DFT results

According to r²SCAN+rVV10, Nb2CI2 (R-3m, No. 166) has a magnetic moment of 0.00 μB/atom. At the r²SCAN level, Li2LaTa2O7 (I4/mmm) shows a magnetic moment of 0.00 μB/atom. At the r²SCAN level, Li7Au2N3 (R-3m, No. 166) shows a magnetic moment of 0.00 μB/atom. At the r²SCAN+rVV10 level, TlInTe (P-3m1, No. 164) shows a magnetic moment of 0.00 μB/atom. At the r²SCAN level, Li3PO2S2 (Pca2_1, No. 29) shows a magnetic moment of 0.00 μB/atom. At the PBE level, Nb2RhH2 (I4/mmm, No. 139) shows a magnetic moment of 0.00 μB/atom. According to r²SCAN, Na3Sm2(BO3)3 (Ama2, No. 40) (remark: 4f moments left out) has a magnetic moment of 0.00 μB/atom. According to r²SCAN, Ti2WGe2 (Pmc21) has a magnetic moment of 0.00 μB/atom.